SrIn₂I₈ (C2/m, monoclinic) was studied in optB86b-vdW, where its formation enthalpy equals -0.8 eV per atom.

Within r2SCAN, V₃Cr₃C (Fd3̄m, cubic) is found to have a formation enthalpy of -0.1 eV per atom.

Within r2SCAN, Fe5SiB2 (I4/mcm) is found to have a formation enthalpy of -0.3 eV per atom.

Within r2SCAN+U+rVV10, Ni₂TiO₄ (nickel orthotitanate) (Fd3̄m, cubic) is found to have a formation enthalpy of -2.1 eV per atom.

orthorhombic copper zinc silicon selenide was studied in HSE06, where its formation enthalpy equals -0.6 eV per atom.

InV₆Se₈ (P3̄, trigonal) was studied in r2SCAN, where its formation enthalpy equals -0.9 eV per atom.

Nd₂SmTaN₄ (C2/c, monoclinic) was studied in PBEsol, where its formation enthalpy equals -1.5 eV per atom.

Within r2SCAN+U, Ca₄NiFeMo₂O₁₂ (P1̄, triclinic) is found to have a formation enthalpy of -2.5 eV per atom.

Al₁₈AsN₁₇ (Fmm2, orthorhombic) was studied in r2SCAN, where its formation enthalpy equals -1.5 eV per atom.

Within r2SCAN, Y₆TaO₁₂ (R3̄, rhombohedral) is found to have a formation enthalpy of -3.7 eV per atom.

Fe₅Pt₄Ge (P4/m, tetragonal) was studied in r2SCAN, where its formation enthalpy equals -0.3 eV per atom.

Within r2SCANh, Sr₁₆PbBi₇PtSc₇O₄₈ (P1̄, triclinic) is found to have a formation enthalpy of -2.6 eV per atom.

TiV₂Te₃ (P6₃22, hexagonal) was studied in r2SCAN+D4, where its formation enthalpy equals -0.7 eV per atom.

Zr₂(CN₂)N₂ (P2₁/c, monoclinic) was studied in r2SCAN, where its formation enthalpy equals -1.2 eV per atom.

Within r2SCAN, CoAuO₂ (P6₃/mmc, hexagonal) is found to have a formation enthalpy of -0.9 eV per atom.

Within r2SCAN+rVV10, Pd₃Cu₂Au₄Sn (Cmmm, orthorhombic) is found to have a formation enthalpy of -0.2 eV per atom.